First-principles data

At the DFT (r2SCAN) level, AlNaRb2O3 in C2/m shows a hole effective mass at 18° from [101] of 4.6 m_0, a hole effective mass at 18° from [10−1] of 20 m_0 and a hole effective mass along b of 24 m_0.